Calculated properties

Calculations on the etch step (*Ge)SiCl3 → *GeCl + SiCl2(g) (SiCl2 leaving) on H-terminated Ge(111) (one H per surface Ge atom) (supercell cross-section 1.25 nm²) with r²SCAN+rVV10 (remark: the saddle covers only part of the step; so low a frequency is only rough) yield a lower bound on the transition state's imaginary frequency of 118 cm-1. With r²SCAN+rVV10, we obtain for the etch step (*N)2(*NH)SiH + HF(g) + HF(g) → (*N)2(*NH)SiF + HF(g) + H2(g) (HF replacing H, with a second HF as the proton's relay) on β-Si3N4(0001) with 6.0 Si-H and 6.0 NH per nm² (supercell cross-section 1.50 nm²) a lower bound on the transition state's imaginary frequency of 759 cm-1.